Formula  Case  Method  Remark  a_iso(¹¹⁹Sn) [MHz]  Axial component b of the tin-119 hyperfine tensor (A∥ = A_iso + 2b) [MHz]
rutile SnO2  gallium substitutional on tin (GaSn), charge 0, spin 1/2, about C2v symmetry, nucleus: Sn with 6 O at 2.05 to 2.08 Å, 4.19 Å from the atom with the most spin, mean of 4 alike  r2SCAN on HSE06 geometries  the isotropic part lacks core polarization  21.0  -0.44